Simulation summary

Formula, System, Theory, Remark, Result
HF2⁻-mediated Si–O bond scission in the SiO2 model cluster Si(OH)F2-OSiH3 in water, "3 additional explicit water molecules, 1 M etchant, associative mechanism", LC-ωPBE-D3(BJ)/SMD//B3LYP-D4, "this method missed its lab check; in ωB97M-V/SMD it lies below a neighboring minimum, so is no barrier from that side", "G(TS3, H transfer) − G(isolated reactants) at 25 °C 9.7 kJ mol⁻¹"
the aqueous cleavage of the Si-N bond of Si(OH)2-NH in the ring Si(OH)2NH(SiH2NH)2 (a cluster model of silicon nitride) by H3PO4, "3 further explicit waters, etchant at 1 mol/L, associative path", ωB97M-V/C-PCM//B3LYP-D4, this method missed its lab check, "ΔG(TS3, Si–N cleavage) vs. separated reactants at 25 °C 21.8 kJ mol⁻¹; Gibbs energy ΔG of the post-reactive complex relative to the reactants at infinite separation (25 °C) -48.2 kJ mol⁻¹"
"aqueous cleavage of the Si-O bond of SiF-O at a corner of the cage Si4O6, whose other corners bear H (a cluster model of SiO2) by water", "associative pathway in pure water, 3 extra explicit H2O", ωB97M-V/C-PCM//B3LYP-D4, "this method missed its lab check; in ωB97M-V/SMD it lies below a neighboring minimum, so is no barrier from that side", Gibbs energy of the third activated complex (breaking of the Si-O bond and transfer of H) minus that of the separated reactants at 25 °C 23.2 kJ mol⁻¹
the aqueous cleavage of the Si-Si bond of Si(GeH3)(SiH3)(OH)-SiH3 (a cluster model of SiGe) by F⁻, "3 further explicit waters, etchant at 1 mol/L, associative path", ωB97M-V/SMD//B3LYP-D4, "this method missed its lab check; in ωB97M-V/SMD it lies below a neighboring minimum, so is no barrier from that side", "G(TS3, H transfer) − G(isolated reactants) at 25 °C 50.9 kJ mol⁻¹"
H3PO4-promoted hydrolytic cleavage of the Si–O bond of SiF3-OSi(NH2)3 (a cluster representing silicon oxynitride) in water, "3 additional explicit water molecules, 1 M etchant, associative mechanism", ωB97M-V/C-PCM//B3LYP-D4, "this method missed its lab check; in ωB97M-V/SMD it lies below a neighboring minimum, so is no barrier from that side", "G(TS3, H transfer) − G(isolated reactants) at 25 °C -18.0 kJ mol⁻¹; ΔG(TS4) vs. separated reactants (H transfer, 25 °C) 10.7 kJ mol⁻¹"
"aqueous reaction Si(OH)3-NH2 + OH⁻ (Si–N scission, SiN_x cluster model)", "1 further explicit water, etchant at 1 mol/L, associative path", r²SCAN-D4/SMD//B3LYP-D4, "this method missed its lab check; in ωB97M-V/SMD it lies below a neighboring minimum, so is no barrier from that side; with so few waters the separated reactants lie too high, so the etchant seems too reactive", "G(TS3, H transfer) − G(isolated reactants) at 25 °C -19.7 kJ mol⁻¹; ΔG_TS4 relative to the sum of the isolated reactants (Si-N scission, T = 25 °C) -12.8 kJ mol⁻¹"
the aqueous cleavage of the Si-H bond of SiH(SiH3)2-H (a cluster model of silicon) by OH⁻ with N(CH3)4⁺, "3 further explicit waters, etchant at 1 mol/L, its parts already together, associative path", LC-ωPBE-D3(BJ)/SMD//B3LYP-D4, "this method missed its lab check; in ωB97M-V/SMD it lies below a neighboring minimum, so is no barrier from that side", "G(TS3, H transfer) − G(isolated reactants) at 25 °C 55.0 kJ mol⁻¹"
SiON wet-etch step in which OH⁻ cleaves the Si-N bond of the model cluster Si(NHSiH3)(OSiH3)(OH)-NHSiH3 in water, "3 additional explicit water molecules, 1 M etchant, associative mechanism", r²SCAN-D4/SMD//B3LYP-D4, "this method missed its lab check; in ωB97M-V/SMD it lies below a neighboring minimum, so is no barrier from that side", "ΔG(TS3, Si–N cleavage) vs. separated reactants at 25 °C 24.0 kJ mol⁻¹"
water-induced Si–O bond scission in aqueous Si(OSiH3)2Cl-OSiH3 (a molecular model of SiO2), "associative pathway in pure water, 3 extra explicit H2O", LC-ωPBE-D3(BJ)/SMD//B3LYP-D4, "this method missed its lab check; in ωB97M-V/SMD it lies below a neighboring minimum, so is no barrier from that side", "G(TS3, H transfer) − G(isolated reactants) at 25 °C 55.8 kJ mol⁻¹"
"aqueous reaction Si(NH2)3-NHSiH3 + OH⁻ (Si–N scission, SiN_x cluster model)", "3 additional explicit water molecules, 1 M etchant, associative mechanism", ωB97M-V/SMD//B3LYP-D4, "this method missed its lab check; in ωB97M-V/SMD it lies below a neighboring minimum, so is no barrier from that side", "ΔG(TS3, Si–N cleavage) vs. separated reactants at 25 °C 60.6 kJ mol⁻¹"
H2PO4⁻-mediated Ta–O bond scission in the Ta2O5 model cluster TaO(OH)2-OTaO(OH)2 in water, "pathway with the entering group first bound to the metal, at 1 M etchant with 3 more explicit waters", ωB97M-V/SMD//B3LYP-D4, "this method missed its lab check; in ωB97M-V/SMD it lies below a neighboring minimum, so is no barrier from that side; includes the metal's uptake of water; the metal may hold too few waters; forms with a further bridge, which can be much lower, were left out", "ΔG(TS3, Ta–O cleavage) vs. separated reactants at 25 °C -44.1 kJ mol⁻¹"
Si wet-etch reaction in which two HF molecules cleave the Si-Si bond of the model cluster Si(SiH3)2(OH)-SiH3 in water, "3 additional explicit water molecules, 1 M preassociated etchant, associative pathway", LC-ωPBE-D3(BJ)/SMD//B3LYP-D4, "this method missed its lab check; in ωB97M-V/SMD it lies below a neighboring minimum, so is no barrier from that side", free energy of the third transition state (2 hydrogen transfers) relative to the isolated reactants at 25 °C 102.3 kJ mol⁻¹